Relaxed structures from a DFT study of interstitial F in Ge4SeS3 (P-1)

They can include metastable forms and reference structures, such as a clean host or a free molecule. Learned potentials proposed many of the starting structures, and made any amorphous part.

A periodic cell (FGe32S24Se8, atomic moments summing to 0.7 μB), relaxed in r2SCAN+rVV10 with forces of up to 0.12 eV/Å left:
65
Lattice="2.3529 -11.3034 -0.0003 -11.5463 -0.0593 -0.0006 -3.515 2.8268 -10.6645" pbc="T T T"
Ge -1.13 -7.354 -9.47
Ge -6.879 -7.411 -9.45
Ge -10.34 -4.608 -9.416
Ge -4.556 -4.566 -9.385
Ge -8.059 -1.758 -9.437
Ge -2.306 -1.715 -9.428
Ge -11.515 1.02 -9.365
Ge -5.736 1.068 -9.347
S -9.252 -7.856 -9.128
S -3.496 -7.806 -9.094
S -12.732 -4.996 -9.126
S -6.943 -4.989 -9.116
S -10.437 -2.189 -9.131
S -4.681 -2.155 -9.072
S -13.9 0.641 -9.053
S -8.128 0.662 -9.076
S -9.812 -5.01 -7.054
Se -6.378 -7.785 -6.956
Se -0.609 -7.743 -6.987
S -4.044 -4.972 -7.034
S -10.981 0.638 -7.02
S -5.207 0.672 -6.999
Se -7.577 -2.143 -6.939
Se -1.79 -2.112 -6.946
Ge -9.644 -7.407 -6.771
Ge -3.875 -7.363 -6.732
Ge -7.44 -4.666 -6.744
Ge -1.649 -4.632 -6.717
Ge -10.828 -1.785 -6.728
Ge -5.065 -1.742 -6.708
Ge -8.613 0.995 -6.712
Ge -2.824 1.045 -6.694
F -11.552 -3.575 -4.565
Ge -9.947 -9.549 -3.989
Ge -4.189 -9.479 -3.97
Ge -7.662 -6.783 -4
Ge -1.939 -6.722 -3.979
Ge -5.33 -3.824 -3.974
Ge -8.92 -1.091 -3.963
Ge -3.127 -1.064 -3.968
Se -10.923 -6.663 -3.873
Se -5.158 -6.352 -3.759
Se -12.164 -0.762 -3.764
S -7.558 -9.181 -3.695
S -1.822 -9.115 -3.66
S -8.547 -3.476 -3.689
S -2.982 -3.456 -3.652
Se -6.412 -0.691 -3.722
Ge -10.671 -4.292 -3.18
S 1.148 -9.189 -1.59
S -4.643 -9.148 -1.6
S -8.043 -6.376 -1.617
S -2.296 -6.247 -1.602
S -5.772 -3.499 -1.58
S -9.325 -0.673 -1.587
S -3.529 -0.621 -1.589
Ge -7.036 -9.549 -1.321
Ge -1.266 -9.511 -1.295
Ge -10.419 -6.851 -1.284
Ge -4.669 -6.729 -1.253
Ge -8.109 -3.95 -1.255
Ge -2.601 -3.829 -1.28
S -0.267 -3.257 -1.341
Ge -0.19 -0.86 -1.252
Ge -5.892 -1.07 -1.231

A periodic cell (FGe32S24Se8, charge -1), relaxed in r2SCAN+rVV10:
65
Lattice="2.3529 -11.3034 -0.0003 -11.5463 -0.0593 -0.0006 -3.515 2.8268 -10.6645" pbc="T T T"
Ge -12.547 -7.47 -9.508
Ge -8.073 -1.709 -9.481
Ge -6.781 -7.404 -9.388
Ge -10.202 -4.621 -9.43
Ge -4.458 -4.6 -9.436
Ge -2.269 -1.756 -9.383
Ge -5.672 1.048 -9.409
Ge -11.456 0.993 -9.323
S -3.388 -7.836 -9.239
S -12.564 -5.049 -9.192
S -9.168 -7.874 -9.096
S -10.427 -2.214 -9.067
S -13.865 0.613 -9.063
S -8.085 0.705 -9.063
S -6.827 -4.996 -9.034
S -4.604 -2.223 -9.004
S -3.718 -5.21 -7.216
S -9.785 -5.022 -7.079
S -5.247 0.862 -7.078
Se -0.516 -7.752 -6.987
S -10.909 0.611 -6.986
Se -6.233 -7.785 -6.928
Ge -3.653 -7.546 -6.855
Se -1.739 -2.179 -6.923
Se -7.58 -2.078 -6.947
Ge -1.457 -4.719 -6.811
Ge -9.561 -7.396 -6.747
Ge -7.406 -4.604 -6.672
Ge -10.782 -1.805 -6.695
Ge -8.513 0.991 -6.693
Ge -2.892 1.031 -6.716
Ge -5.054 -1.679 -6.596
F -5.277 -3.587 -5.839
Ge -9.88 -9.551 -3.985
Ge -4.105 -9.544 -3.978
Ge -7.646 -6.777 -3.966
Ge -1.888 -6.736 -3.995
Ge -8.813 -1.155 -3.968
Ge -11.064 -3.882 -3.937
Ge -3.1 -1.085 -3.94
Se -5.15 -6.382 -3.787
Ge -5.443 -3.812 -3.752
S -7.512 -9.184 -3.658
S -1.739 -9.141 -3.678
Se -10.924 -6.41 -3.746
Se -12.109 -0.769 -3.727
Se -6.291 -0.788 -3.698
S -8.693 -3.533 -3.603
S -3.011 -3.478 -3.644
S -4.576 -9.184 -1.61
S 1.186 -9.147 -1.618
S -8.025 -6.341 -1.582
S -2.285 -6.298 -1.629
S -0.031 -3.497 -1.576
S -9.215 -0.704 -1.588
S -3.468 -0.656 -1.558
Ge -6.957 -9.591 -1.307
Ge -1.212 -9.536 -1.302
Ge -4.654 -6.747 -1.308
Ge -2.439 -3.881 -1.314
Ge -10.4 -6.792 -1.245
Ge -8.187 -3.934 -1.176
S -5.799 -3.509 -1.23
Ge -11.592 -1.142 -1.241
Ge -5.836 -1.095 -1.131

A periodic cell (FGe32S24Se8, charge +1), relaxed in HSE06:
65
Lattice="2.3529 -11.3034 -0.0003 -11.5463 -0.0593 -0.0006 -3.515 2.8268 -10.6645" pbc="T T T"
Ge -6.861 -7.465 -9.463
Ge -1.106 -7.459 -9.459
Ge -10.278 -4.693 -9.468
Ge -8.005 -1.797 -9.456
Ge -4.549 -4.617 -9.407
Ge -2.28 -1.769 -9.39
Ge -11.494 0.995 -9.384
Ge -5.705 1.012 -9.377
S -12.697 -5.083 -9.201
S -10.394 -2.249 -9.206
S -9.236 -7.9 -9.144
S -3.471 -7.873 -9.113
S -6.924 -5.043 -9.149
S -4.649 -2.202 -9.108
S -13.877 0.583 -9.095
S -8.09 0.611 -9.103
S -9.779 -5.064 -7.122
S -4.034 -5.026 -7.085
S -10.963 0.609 -7.065
Se -6.367 -7.829 -6.973
Se -0.589 -7.782 -6.979
Se -7.548 -2.185 -6.973
Se -1.766 -2.145 -6.959
S -5.179 0.615 -7.038
Ge -9.624 -7.448 -6.791
Ge -3.863 -7.421 -6.763
Ge -7.414 -4.713 -6.796
Ge -1.655 -4.689 -6.805
Ge -10.796 -1.793 -6.807
Ge -8.589 0.95 -6.753
Ge -5.038 -1.785 -6.743
Ge -2.812 0.993 -6.737
F -11.593 -3.567 -4.71
Ge -9.9 -9.572 -3.978
Ge -4.158 -9.552 -3.997
Ge -7.644 -6.843 -3.994
Ge -1.968 -6.76 -3.98
Ge -5.33 -3.913 -3.987
Ge -8.917 -1.13 -3.972
Ge -3.137 -1.097 -4.002
Se -5.133 -6.442 -3.78
Se -12.162 -0.761 -3.793
Se -6.397 -0.791 -3.763
S -7.523 -9.235 -3.704
S -1.782 -9.152 -3.686
Se -10.912 -6.566 -3.702
S -2.994 -3.505 -3.696
S -8.638 -3.561 -3.557
Ge -10.711 -4.269 -3.384
S 1.184 -9.272 -1.593
S -4.615 -9.22 -1.63
S -7.96 -6.482 -1.571
S -2.329 -6.322 -1.623
S -5.704 -3.573 -1.587
S -9.291 -0.691 -1.622
S -3.513 -0.674 -1.638
S -0.085 -3.472 -1.513
Ge -2.554 -3.932 -1.362
Ge -7.002 -9.578 -1.34
Ge -1.249 -9.573 -1.336
Ge -4.689 -6.81 -1.28
Ge -5.864 -1.138 -1.274
Ge -11.653 -1.019 -1.312
Ge -10.28 -6.987 -1.02
Ge -7.978 -4.108 -1.008

A periodic cell (FGe32S24Se8, net moment 1 μB), relaxed in HSE06 with forces of up to 0.11 eV/Å left:
65
Lattice="2.3529 -11.3034 -0.0003 -11.5463 -0.0593 -0.0006 -3.515 2.8268 -10.6645" pbc="T T T"
F -4.049 -4.931 -9.879
Ge -6.845 -7.473 -9.454
Ge -1.053 -7.423 -9.46
Ge -8.068 -1.755 -9.471
Ge -2.25 -1.731 -9.453
Ge -10.265 -4.671 -9.379
Ge -11.456 0.989 -9.384
Ge -5.679 1.026 -9.385
S -9.203 -7.904 -9.088
S -3.415 -7.881 -9.101
S -12.617 -5.073 -9.069
S -7.085 -5.044 -9.127
S -10.42 -2.24 -9.111
S -4.667 -1.963 -9.141
S -13.843 0.607 -9.076
S -8.09 0.655 -9.107
Ge -4.967 -4.221 -8.548
Se -6.307 -7.799 -6.966
Se -0.549 -7.796 -6.962
S -9.787 -5.061 -7.007
Se -1.763 -2.166 -6.965
Se -7.587 -2.122 -6.97
S -10.93 0.597 -7.041
S -5.183 0.701 -7.008
S -3.747 -5.194 -6.775
Ge -3.753 -7.601 -6.729
Ge -9.584 -7.469 -6.718
Ge -7.464 -4.655 -6.7
Ge -1.404 -4.682 -6.704
Ge -10.801 -1.799 -6.742
Ge -5.088 -1.666 -6.696
Ge -8.563 0.973 -6.739
Ge -2.786 0.987 -6.709
Ge -9.906 -9.552 -3.966
Ge -4.11 -9.539 -3.996
Ge -7.658 -6.799 -3.976
Ge -1.88 -6.774 -4.006
Ge -11.054 -3.921 -3.993
Ge -5.258 -3.906 -3.995
Ge -8.84 -1.157 -3.987
Ge -3.062 -1.137 -3.975
Se -10.909 -6.443 -3.788
Se -5.149 -6.429 -3.771
Se -12.105 -0.781 -3.767
Se -6.327 -0.767 -3.779
S -7.532 -9.195 -3.686
S -1.744 -9.174 -3.711
S -8.68 -3.554 -3.689
S -2.895 -3.532 -3.681
S -2.28 -6.336 -1.663
S -4.59 -9.206 -1.636
S 1.164 -9.161 -1.623
S -8.033 -6.376 -1.629
S -5.759 -3.555 -1.632
S 0.011 -3.516 -1.63
S -9.229 -0.714 -1.629
S -3.446 -0.711 -1.623
Ge -6.978 -9.596 -1.348
Ge -1.242 -9.577 -1.347
Ge -10.428 -6.792 -1.278
Ge -4.635 -6.78 -1.297
Ge -8.143 -3.968 -1.345
Ge -2.383 -3.927 -1.347
Ge -11.598 -1.164 -1.291
Ge -5.805 -1.146 -1.296

A periodic cell (FGe32S24Se8, charge -1), relaxed in HSE06 with forces of up to 0.11 eV/Å left:
65
Lattice="2.3529 -11.3034 -0.0003 -11.5463 -0.0593 -0.0006 -3.515 2.8268 -10.6645" pbc="T T T"
Ge -6.904 -7.354 -9.467
Ge -13.729 -1.809 -9.498
Ge -1.098 -7.4 -9.375
Ge -4.506 -4.593 -9.412
Ge -7.963 -1.748 -9.379
Ge -11.389 1.038 -9.433
Ge -5.645 1.057 -9.438
Ge -10.285 -4.656 -9.322
S -4.565 -2.181 -9.234
S -13.745 0.609 -9.192
S -9.253 -7.861 -9.062
S -12.69 -5.033 -9.059
S -6.915 -4.942 -9.065
S -10.344 -2.224 -9.088
S -3.425 -7.875 -8.995
S -8.009 0.655 -9.028
S -4.888 0.445 -7.235
S -4.079 -4.781 -7.092
S -10.969 0.637 -7.093
S -9.732 -5.034 -6.997
Se -1.708 -2.098 -6.986
Se -0.57 -7.828 -6.924
Se -6.419 -7.725 -6.942
Se -7.426 -2.135 -6.927
Ge -4.844 -1.884 -6.86
Ge -10.752 -1.732 -6.752
Ge -2.633 0.934 -6.821
Ge -9.616 -7.445 -6.701
Ge -7.341 -4.661 -6.702
Ge -1.729 -4.619 -6.724
Ge -8.596 1.051 -6.679
Ge -3.89 -7.327 -6.6
F -4.104 -9.232 -5.843
Ge -7.624 -6.819 -3.965
Ge -11.049 -3.901 -3.977
Ge -5.276 -3.889 -3.974
Ge -8.81 -1.138 -3.96
Ge -3.051 -1.099 -3.993
Ge -9.878 -9.534 -3.93
Ge -1.907 -6.747 -3.933
Se -6.314 -0.737 -3.778
Ge -4.263 -9.465 -3.749
Se -10.915 -6.423 -3.729
Se -5.102 -6.436 -3.695
S -2.914 -3.499 -3.668
Se -12.087 -0.76 -3.745
S -7.513 -9.191 -3.588
S -1.832 -9.134 -3.625
S -8.687 -3.539 -3.647
S 1.148 -9.153 -1.58
S -8.039 -6.355 -1.598
S -2.293 -6.31 -1.565
S -5.745 -3.537 -1.614
S 0.016 -3.501 -1.621
S -9.199 -0.691 -1.59
S -3.458 -0.648 -1.641
Ge -1.255 -9.538 -1.309
Ge -8.122 -3.942 -1.309
Ge -2.378 -3.891 -1.304
Ge -11.568 -1.148 -1.254
Ge -5.821 -1.104 -1.313
Ge -7.003 -9.591 -1.175
S -4.619 -9.167 -1.228
Ge -10.411 -6.802 -1.249
Ge -4.656 -6.755 -1.138

A periodic cell (FGe32S24Se8, net moment 1 μB), relaxed in HSE06:
65
Lattice="2.3529 -11.3034 -0.0003 -11.5463 -0.0593 -0.0006 -3.515 2.8268 -10.6645" pbc="T T T"
Ge -6.868 -7.452 -9.469
Ge -1.12 -7.399 -9.472
Ge -10.33 -4.649 -9.448
Ge -4.552 -4.604 -9.414
Ge -8.056 -1.796 -9.449
Ge -2.314 -1.741 -9.441
Ge -11.516 0.986 -9.399
Ge -5.726 1.024 -9.373
S -9.237 -7.898 -9.155
S -12.72 -5.041 -9.151
S -10.432 -2.233 -9.158
S -3.485 -7.856 -9.112
S -6.93 -5.036 -9.143
S -4.682 -2.195 -9.091
S -13.9 0.61 -9.075
S -8.117 0.618 -9.096
S -9.785 -5.067 -7.113
S -4.037 -5.018 -7.077
S -10.98 0.602 -7.063
Se -6.375 -7.83 -6.979
Se -0.605 -7.783 -6.992
Se -7.568 -2.181 -6.959
Se -1.796 -2.135 -6.964
S -5.199 0.629 -7.03
Ge -9.638 -7.451 -6.802
Ge -3.872 -7.405 -6.758
Ge -7.427 -4.709 -6.778
Ge -1.654 -4.667 -6.768
Ge -10.825 -1.809 -6.774
Ge -5.057 -1.776 -6.733
Ge -8.615 0.95 -6.744
Ge -2.825 1 -6.724
F -11.47 -3.637 -4.544
Ge -9.908 -9.622 -3.989
Ge -4.153 -9.54 -3.982
Ge -7.625 -6.872 -4.029
Ge -1.924 -6.78 -3.986
Ge -5.291 -3.882 -3.983
Ge -8.849 -1.173 -4.004
Ge -3.09 -1.124 -3.991
Se -10.894 -6.707 -3.864
Se -5.125 -6.423 -3.787
Se -12.126 -0.818 -3.775
S -7.524 -9.264 -3.705
S -1.792 -9.168 -3.666
S -8.462 -3.57 -3.724
S -2.947 -3.509 -3.657
Se -6.356 -0.758 -3.748
Ge -10.585 -4.366 -3.201
S -7.997 -6.457 -1.655
S 1.182 -9.256 -1.609
S -4.613 -9.218 -1.624
S -2.287 -6.313 -1.624
S -5.726 -3.573 -1.606
S -9.278 -0.756 -1.632
S -3.494 -0.686 -1.618
S -0.215 -3.362 -1.378
Ge -6.997 -9.639 -1.344
Ge -1.228 -9.584 -1.316
Ge -10.365 -6.921 -1.291
Ge -4.654 -6.802 -1.287
Ge -8.072 -4.031 -1.301
Ge -2.568 -3.901 -1.296
Ge -5.85 -1.148 -1.26
Ge -11.677 -1.014 -1.28

A periodic cell (FGe32S24Se8, charge +1), relaxed in DD-RSH-CAM with forces of up to 0.12 eV/Å left:
65
Lattice="2.3529 -11.3034 -0.0003 -11.5463 -0.0593 -0.0006 -3.515 2.8268 -10.6645" pbc="T T T"
Ge -6.864 -7.466 -9.475
Ge -1.112 -7.458 -9.47
Ge -10.278 -4.694 -9.478
Ge -8.009 -1.797 -9.467
Ge -4.549 -4.618 -9.414
Ge -2.282 -1.771 -9.395
Ge -11.493 0.994 -9.389
Ge -5.705 1.011 -9.383
S -12.7 -5.082 -9.204
S -6.926 -5.042 -9.157
S -10.399 -2.249 -9.208
S -9.241 -7.899 -9.147
S -3.477 -7.872 -9.116
S -4.653 -2.202 -9.112
S -13.878 0.583 -9.101
S -8.092 0.612 -9.109
S -9.781 -5.063 -7.124
S -4.033 -5.027 -7.084
S -10.964 0.607 -7.064
Se -6.371 -7.826 -6.974
Se -0.592 -7.778 -6.983
Se -7.55 -2.181 -6.974
Se -1.768 -2.141 -6.954
S -5.179 0.614 -7.037
Ge -9.625 -7.447 -6.786
Ge -3.863 -7.422 -6.757
Ge -7.415 -4.712 -6.795
Ge -1.654 -4.688 -6.798
Ge -10.795 -1.794 -6.798
Ge -8.589 0.95 -6.751
Ge -5.037 -1.787 -6.738
Ge -2.811 0.993 -6.735
F -11.584 -3.573 -4.695
Ge -9.9 -9.573 -3.981
Ge -4.158 -9.554 -3.999
Ge -7.646 -6.842 -3.999
Ge -1.972 -6.759 -3.986
Ge -5.328 -3.914 -3.991
Ge -8.918 -1.128 -3.978
Ge -3.136 -1.097 -4.006
Se -5.129 -6.447 -3.78
Se -12.157 -0.765 -3.791
Se -6.393 -0.795 -3.763
S -7.523 -9.236 -3.704
S -1.783 -9.153 -3.689
Se -10.912 -6.565 -3.707
S -2.991 -3.505 -3.696
S -8.641 -3.558 -3.561
Ge -10.717 -4.263 -3.393
S 1.184 -9.276 -1.589
S -4.612 -9.221 -1.624
S -7.956 -6.482 -1.567
S -2.324 -6.322 -1.62
S -5.7 -3.572 -1.582
S -9.286 -0.69 -1.619
S -3.508 -0.675 -1.635
S -0.082 -3.474 -1.509
Ge -2.553 -3.931 -1.354
Ge -7.001 -9.577 -1.333
Ge -1.25 -9.572 -1.332
Ge -4.684 -6.81 -1.27
Ge -5.86 -1.137 -1.265
Ge -11.649 -1.018 -1.3
Ge -10.279 -6.987 -1.011
Ge -7.979 -4.106 -0.998

A periodic cell (FGe32S24Se8, net moment 1 μB), relaxed in DD-RSH-CAM with forces of up to 0.19 eV/Å left:
65
Lattice="2.3529 -11.3034 -0.0003 -11.5463 -0.0593 -0.0006 -3.515 2.8268 -10.6645" pbc="T T T"
F -4.061 -4.922 -9.86
Ge -6.847 -7.476 -9.469
Ge -1.057 -7.423 -9.472
Ge -8.074 -1.753 -9.482
Ge -2.251 -1.732 -9.466
Ge -10.265 -4.672 -9.387
Ge -11.456 0.989 -9.392
Ge -5.679 1.023 -9.392
S -9.207 -7.903 -9.092
S -3.42 -7.882 -9.106
S -12.62 -5.071 -9.074
S -7.073 -5.038 -9.138
S -10.426 -2.239 -9.116
S -4.674 -1.978 -9.147
S -13.846 0.608 -9.083
S -8.093 0.659 -9.115
Ge -4.962 -4.227 -8.557
Se -6.311 -7.794 -6.969
Se -0.553 -7.792 -6.965
S -9.782 -5.061 -7.01
Se -1.767 -2.163 -6.967
Se -7.596 -2.115 -6.97
S -10.93 0.596 -7.041
S -5.183 0.697 -7.009
S -3.753 -5.189 -6.785
Ge -3.752 -7.601 -6.727
Ge -9.582 -7.468 -6.714
Ge -1.404 -4.684 -6.703
Ge -7.453 -4.65 -6.697
Ge -10.8 -1.801 -6.736
Ge -5.092 -1.676 -6.688
Ge -8.563 0.974 -6.739
Ge -2.787 0.986 -6.709
Ge -9.907 -9.552 -3.966
Ge -4.109 -9.54 -3.996
Ge -7.66 -6.797 -3.98
Ge -1.88 -6.774 -4.011
Ge -11.054 -3.921 -3.995
Ge -5.26 -3.905 -3.993
Ge -8.84 -1.156 -3.993
Ge -3.063 -1.136 -3.979
Se -10.904 -6.447 -3.785
Se -5.147 -6.432 -3.771
Se -12.102 -0.784 -3.766
Se -6.323 -0.771 -3.778
S -7.533 -9.193 -3.688
S -1.743 -9.175 -3.71
S -8.679 -3.554 -3.689
S -2.895 -3.532 -3.681
S -2.275 -6.337 -1.66
S -4.588 -9.208 -1.629
S 1.166 -9.162 -1.614
S -8.033 -6.377 -1.623
S -5.758 -3.555 -1.622
S 0.014 -3.516 -1.623
S -9.224 -0.713 -1.626
S -3.44 -0.708 -1.617
Ge -6.978 -9.594 -1.341
Ge -1.242 -9.575 -1.338
Ge -10.428 -6.793 -1.265
Ge -4.63 -6.78 -1.287
Ge -8.144 -3.967 -1.337
Ge -2.381 -3.928 -1.341
Ge -11.593 -1.163 -1.28
Ge -5.8 -1.144 -1.285

A periodic cell (FGe32S24Se8, charge -1), relaxed in DD-RSH-CAM with forces of up to 0.20 eV/Å left:
65
Lattice="2.3529 -11.3034 -0.0003 -11.5463 -0.0593 -0.0006 -3.515 2.8268 -10.6645" pbc="T T T"
Ge -6.906 -7.354 -9.481
Ge -13.731 -1.81 -9.509
Ge -1.099 -7.399 -9.382
Ge -4.505 -4.594 -9.417
Ge -7.964 -1.748 -9.387
Ge -11.388 1.036 -9.439
Ge -5.644 1.055 -9.44
Ge -10.284 -4.657 -9.327
S -4.568 -2.181 -9.235
S -13.746 0.609 -9.196
S -9.256 -7.862 -9.065
S -12.692 -5.031 -9.063
S -6.916 -4.941 -9.069
S -10.347 -2.223 -9.091
S -3.429 -7.874 -8.996
S -8.011 0.657 -9.033
S -4.892 0.447 -7.229
S -4.081 -4.789 -7.089
S -10.966 0.637 -7.092
S -9.731 -5.035 -6.996
Se -1.709 -2.097 -6.987
Se -0.572 -7.827 -6.923
Se -6.421 -7.722 -6.944
Se -7.427 -2.132 -6.926
Ge -4.841 -1.886 -6.856
Ge -2.633 0.932 -6.818
Ge -9.613 -7.448 -6.695
Ge -7.339 -4.662 -6.698
Ge -1.728 -4.623 -6.72
Ge -10.748 -1.734 -6.748
Ge -8.592 1.051 -6.676
Ge -3.888 -7.331 -6.593
F -4.108 -9.224 -5.839
Ge -7.626 -6.818 -3.97
Ge -11.05 -3.9 -3.98
Ge -5.278 -3.887 -3.977
Ge -8.812 -1.135 -3.965
Ge -3.054 -1.097 -3.998
Ge -9.883 -9.533 -3.932
Ge -1.911 -6.745 -3.938
Ge -4.266 -9.463 -3.76
Se -6.311 -0.737 -3.781
Se -10.914 -6.425 -3.728
Se -5.097 -6.438 -3.696
S -2.914 -3.498 -3.669
Se -12.085 -0.763 -3.744
S -7.516 -9.191 -3.589
S -1.837 -9.134 -3.628
S -8.686 -3.538 -3.647
S 1.15 -9.155 -1.573
S -8.035 -6.355 -1.595
S -2.289 -6.31 -1.561
S -5.743 -3.539 -1.609
S 0.016 -3.502 -1.616
S -9.196 -0.69 -1.588
S -3.454 -0.647 -1.637
Ge -1.257 -9.536 -1.306
Ge -8.123 -3.94 -1.303
Ge -2.38 -3.889 -1.297
Ge -5.819 -1.103 -1.306
Ge -7.003 -9.589 -1.17
S -4.614 -9.171 -1.232
Ge -10.408 -6.802 -1.24
Ge -11.566 -1.148 -1.244
Ge -4.653 -6.756 -1.129

A periodic cell (FGe32S24Se8, net moment 1 μB), relaxed in DD-RSH-CAM with forces of up to 0.20 eV/Å left:
65
Lattice="2.3529 -11.3034 -0.0003 -11.5463 -0.0593 -0.0006 -3.515 2.8268 -10.6645" pbc="T T T"
Ge -6.876 -7.449 -9.48
Ge -1.128 -7.401 -9.489
Ge -10.335 -4.647 -9.457
Ge -8.062 -1.792 -9.469
Ge -2.314 -1.747 -9.452
Ge -4.555 -4.601 -9.423
Ge -11.521 0.983 -9.408
Ge -5.73 1.027 -9.383
S -9.246 -7.9 -9.161
S -12.729 -5.038 -9.158
S -10.442 -2.228 -9.167
S -3.495 -7.852 -9.118
S -6.934 -5.031 -9.15
S -4.688 -2.191 -9.098
S -13.906 0.608 -9.08
S -8.123 0.623 -9.106
S -9.799 -5.059 -7.11
S -4.04 -5.016 -7.077
S -10.984 0.601 -7.063
Se -6.38 -7.827 -6.98
Se -0.61 -7.772 -6.996
Se -7.578 -2.176 -6.964
Se -1.805 -2.126 -6.961
S -5.204 0.633 -7.034
Ge -9.641 -7.444 -6.798
Ge -3.872 -7.405 -6.754
Ge -7.438 -4.705 -6.775
Ge -1.66 -4.662 -6.765
Ge -10.828 -1.809 -6.771
Ge -5.061 -1.773 -6.73
Ge -8.617 0.949 -6.743
Ge -2.829 1.007 -6.723
F -11.454 -3.631 -4.47
Ge -9.905 -9.615 -3.991
Ge -4.15 -9.542 -3.986
Ge -7.625 -6.876 -4.035
Ge -1.928 -6.773 -3.988
Ge -5.293 -3.886 -3.984
Ge -8.847 -1.176 -4.02
Ge -3.09 -1.125 -3.998
Se -10.893 -6.7 -3.861
Se -5.118 -6.434 -3.787
Se -12.122 -0.807 -3.775
Se -6.349 -0.764 -3.751
S -7.517 -9.269 -3.706
S -1.79 -9.164 -3.667
S -8.459 -3.573 -3.736
S -2.949 -3.514 -3.661
Ge -10.56 -4.377 -3.17
S 1.185 -9.273 -1.602
S -4.609 -9.218 -1.62
S -7.983 -6.466 -1.648
S -2.285 -6.31 -1.616
S -5.712 -3.569 -1.599
S -9.27 -0.766 -1.633
S -3.488 -0.689 -1.617
S -0.192 -3.382 -1.383
Ge -6.994 -9.646 -1.336
Ge -1.228 -9.585 -1.309
Ge -10.35 -6.929 -1.277
Ge -4.654 -6.799 -1.273
Ge -8.072 -4.04 -1.301
Ge -2.561 -3.896 -1.295
Ge -5.847 -1.145 -1.25
Ge -11.667 -1.026 -1.277

A periodic cell (FGe32S24Se8, charge -1), relaxed in HSE06:
65
Lattice="2.3529 -11.3034 -0.0003 -11.5463 -0.0593 -0.0006 -3.515 2.8268 -10.6645" pbc="T T T"
Ge -12.554 -7.465 -9.498
Ge -8.085 -1.7 -9.466
Ge -6.786 -7.399 -9.382
Ge -10.217 -4.608 -9.435
Ge -4.47 -4.599 -9.436
Ge -2.279 -1.756 -9.373
Ge -5.684 1.061 -9.416
Ge -11.467 1.006 -9.323
S -3.392 -7.83 -9.232
S -12.571 -5.046 -9.195
S -9.168 -7.865 -9.089
S -10.434 -2.204 -9.062
S -13.871 0.612 -9.06
S -8.093 0.711 -9.068
S -6.837 -4.996 -9.027
S -4.609 -2.227 -8.994
S -3.712 -5.212 -7.234
S -9.794 -5.018 -7.097
S -5.26 0.87 -7.097
Se -0.538 -7.744 -6.984
S -10.916 0.61 -6.999
Se -6.252 -7.784 -6.928
Ge -3.67 -7.541 -6.856
Se -1.743 -2.166 -6.92
Se -7.588 -2.074 -6.946
Ge -9.579 -7.389 -6.751
Ge -1.457 -4.711 -6.827
Ge -7.423 -4.604 -6.679
Ge -10.788 -1.799 -6.695
Ge -8.526 0.991 -6.707
Ge -2.912 1.035 -6.727
Ge -5.061 -1.682 -6.598
F -5.27 -3.58 -5.842
Ge -9.868 -9.555 -3.973
Ge -4.094 -9.547 -3.965
Ge -7.632 -6.781 -3.961
Ge -1.872 -6.744 -3.994
Ge -8.804 -1.161 -3.963
Ge -11.052 -3.884 -3.926
Ge -3.09 -1.095 -3.936
Se -5.132 -6.393 -3.781
Ge -5.432 -3.815 -3.752
S -1.733 -9.141 -3.666
Se -10.908 -6.415 -3.747
Se -12.1 -0.776 -3.727
Se -6.287 -0.79 -3.697
S -7.505 -9.182 -3.645
S -8.689 -3.533 -3.582
S -3 -3.482 -3.626
S -4.572 -9.184 -1.611
S 1.191 -9.152 -1.62
S -8.024 -6.348 -1.589
S -2.279 -6.307 -1.639
S -0.022 -3.498 -1.577
S -9.211 -0.705 -1.594
S -3.459 -0.662 -1.566
Ge -6.948 -9.595 -1.308
Ge -1.202 -9.548 -1.303
Ge -10.393 -6.799 -1.256
Ge -4.644 -6.751 -1.311
Ge -2.424 -3.893 -1.313
Ge -8.171 -3.943 -1.175
S -5.792 -3.512 -1.229
Ge -11.583 -1.146 -1.248
Ge -5.826 -1.103 -1.143

A periodic cell (FGe32S24Se8, net moment 1 μB), relaxed in DD-RSH-CAM:
65
Lattice="2.3529 -11.3034 -0.0003 -11.5463 -0.0593 -0.0006 -3.515 2.8268 -10.6645" pbc="T T T"
F -5.236 0.728 -9.856
Ge -6.894 -7.407 -9.483
Ge -1.077 -7.39 -9.466
Ge -8.021 -1.817 -9.47
Ge -2.229 -1.772 -9.47
Ge -10.284 -4.66 -9.389
Ge -4.503 -4.619 -9.391
Ge -11.449 0.98 -9.386
S -9.247 -7.891 -9.115
S -3.494 -7.626 -9.141
S -12.671 -5.048 -9.083
S -6.916 -4.994 -9.113
S -10.38 -2.249 -9.09
S -4.594 -2.218 -9.107
S -13.804 0.58 -9.078
S -8.25 0.614 -9.135
Ge -6.139 1.427 -8.551
Se -6.423 -7.765 -6.963
Se -0.594 -7.816 -6.966
S -9.756 -5.056 -7.04
S -4.009 -4.955 -7.012
Se -7.487 -2.138 -6.969
Se -1.728 -2.144 -6.966
S -10.967 0.589 -7.013
S -4.929 0.456 -6.779
Ge -9.629 -7.452 -6.738
Ge -3.917 -7.327 -6.69
Ge -7.39 -4.675 -6.738
Ge -1.614 -4.667 -6.708
Ge -4.929 -1.951 -6.725
Ge -10.761 -1.816 -6.712
Ge -8.635 1.003 -6.7
Ge -2.584 0.968 -6.705
Ge -9.876 -9.57 -3.999
Ge -4.083 -9.556 -4
Ge -7.657 -6.805 -3.99
Ge -1.881 -6.789 -3.985
Ge -11.081 -3.9 -3.969
Ge -5.29 -3.886 -4.002
Ge -8.839 -1.143 -3.985
Ge -3.058 -1.124 -4.007
Se -10.92 -6.435 -3.767
Se -5.134 -6.42 -3.778
Se -12.084 -0.792 -3.786
Se -6.325 -0.78 -3.767
S -7.5 -9.204 -3.687
S -1.716 -9.184 -3.678
S -8.706 -3.539 -3.686
S -2.922 -3.527 -3.711
S -3.442 -0.687 -1.651
S -4.578 -9.212 -1.625
S 1.192 -9.172 -1.626
S -8.054 -6.368 -1.624
S -2.274 -6.362 -1.626
S -5.761 -3.558 -1.632
S -0.006 -3.512 -1.616
S -9.207 -0.724 -1.626
Ge -6.966 -9.618 -1.334
Ge -1.202 -9.581 -1.338
Ge -10.422 -6.819 -1.278
Ge -4.632 -6.8 -1.279
Ge -8.151 -3.947 -1.34
Ge -2.416 -3.927 -1.345
Ge -11.598 -1.14 -1.276
Ge -5.798 -1.13 -1.287
